When IrSb [No. 194] is calculated with DFT (r2SCAN), the formation enthalpy is -0.2 eV atom⁻¹.